| Compound | System | Functional | Remark | Result |
|---|---|---|---|---|
| elementary step O2* → 2O* on Ru(0001) in the presence of 5.9 CH3* per nm² | surface cell area 1.02 nm² | harmonic transition-state theory on RPBE//rev-vdW-DF2 | - | log₁₀(k_−1/s⁻¹), reverse step, per site with θ = 1 for each reacting adsorbate, T = 300 °C -14.6 |
| hydroxylated α-Al2O3(0001) surface with 15.3 bridging OH groups per nm² | band of the antisymmetric C-H stretch of CH3 bonded to Si (6 modes per cell) at the reacting site before the step O-SiMe3* + Al2Me6 → O-Al2Me5* + SiMe4 (earlier: SiMe3(NMe2) binds at O-H and loses NMe2 as HNMe2), cell area 1.4 nm² | r2SCAN+rVV10 | such values missed their lab check in r2SCAN+rVV10 | lowest harmonic frequency in the band 3071 cm⁻¹; highest harmonic frequency in the band 3098 cm⁻¹ |